compound & space group & case & method & remark & result \\
\hline
Co₈Ga₄NbTa₃ & Pm-3m, cubic & spins alternating (110) planes & r2SCAN & doubtful: the cells may differ in a second way, such as a distortion that only some of them made, so their differences needn't come from the stated change & density of states within about 0.4 eV of the Fermi energy 0.529 states/eV per atom \\
Co₃CuZr₈ & C222, orthorhombic & +1% biaxial strain in the (010) plane, other dimensions held & vdW-DF2 & - & density of states within about 0.4 eV of the Fermi energy 1.391 states/eV per atom; total energy per atom referenced to zero strain 2.606 meV per atom; mean biaxial stress (tension positive) 2.076 GPa \\
CMn2 & C2/m & spins parallel & HSE06 & - & density of states within about 0.4 eV of the Fermi energy 0.341 states/eV per atom; spin polarization around the Fermi energy -41.35 %; maximum spin magnetic moment on a single atom 2.715 μB \\
Cd₂La₅Sn & I4/mcm, tetragonal & -2.4% biaxial strain in the (001) plane & r2SCAN+D3(BJ)-ATM+SOC & - & density of states within about 0.4 eV of the Fermi energy 1.245 states/eV per atom \\
ordered In₀.₅Ga₀.₅As & P4/mmm, tetragonal & - & LDA & - & density of states within about 0.4 eV of the Fermi energy 0.545 states/eV per atom \\
Co₂FeIr₁₂ & I4/m, tetragonal & - & PBEsol & - & density of states within about 0.4 eV of the Fermi energy 1.101 states/eV per atom; spin polarization around the Fermi energy 0.79 %; maximum spin magnetic moment on a single atom 2.319 μB \\
O₈Ti₃W & Immm, orthorhombic & - & r2SCAN & - & density of states within about 0.4 eV of the Fermi energy 0.378 states/eV per atom; spin polarization around the Fermi energy 58.77 %; maximum spin magnetic moment on a single atom 0.917 μB \\
Ba₃Nb₂O₉Ti & P-3m1, trigonal & at 20 GPa & rMS-RPBEl & - & density of states within about 0.4 eV of the Fermi energy 0.206 states/eV per atom \\
C₁₀H₈Cl₂AgI₂N₂ & P-1, triclinic & -3.6% biaxial strain in the (001) plane & HSE06+D3(BJ) & - & density of states within about 0.4 eV of the Fermi energy 0.098 states/eV per atom; total energy per atom referenced to zero strain 3.196 meV per atom; mean biaxial stress (tension positive) -1.163 GPa \\
Cr3Se4 & R-3 & - & PBEsol & - & density of states within about 0.4 eV of the Fermi energy 0.777 states/eV per atom \\
Co₇Ti₅ & P-3m1, trigonal & - & PBEsol & - & density of states within about 0.4 eV of the Fermi energy 1.316 states/eV per atom; spin polarization around the Fermi energy -6.58 %; maximum spin magnetic moment on a single atom 0.800 μB \\
La6As2SbBi3 & C2/m & +2% biaxial strain in the (010) plane & optB88-vdW & - & density of states within about 0.4 eV of the Fermi energy 0.227 states/eV per atom \\